Calculated properties

crystal & space group & case & functional & result & expt. \\
\hline
In$_3$GaS$_6$ & R3 & germanium at the indium position (site 3 of 3), on 1 of 9 sublattice sites & MACE-MPA-0 (machine-learned potential) & substitutional energy 1.1 eV & - \\
Ti2SeS & Imm2 & (100) surface, 9.9 Å film & rev-vdW-DF2 & computed E$_{gap}$ 0.0 eV & - \\
Si3C2Ge & Imm2 & (100) surface, 7.8 Å film & PBEsol & E$_{vac}$ − E$_{VBM}$ 5.2 eV & - \\
MnCuCdAl & P4mm & (110)-oriented surface, thickness t = 8.0 Å & PBEsol & electronic DOS in a window of about ±0.2 eV centered on the Fermi energy 0.569 states/eV per atom; spin polarisation in the vicinity of the Fermi level -23.55 %; maximum site-projected spin moment 3.276 μB & - \\
HfZr2N3 & I4/mmm & (001) surface, 6.9 Å film & LDA & electron work function 2.5 eV & - \\
Co$_2$Pd & P$\bar{3}$m1 & - & LDA & atomic volume 12 Å3/atom & - \\
Ti$_3$Se$_4$ & P6$_3$/m & (0001)-oriented surface, thickness t = 8.9 Å & PET-OMat-S (machine-learned potential) & specific surface energy 0.7 J m⁻² & - \\
La$_3$NbO$_7$ & Cmcm & - & WC & computed E$_{gap}$ 2.9 eV & La3NbO7 (phase not stated): band gap 3.9 eV (powder) \\